DFT results

| formula | symmetry | theory | enthalpy of formation [eV/atom] |
|---|---|---|---|
| La4AsO2 | R-3m, No. 166 | r2SCAN+rVV10 | -2.2 |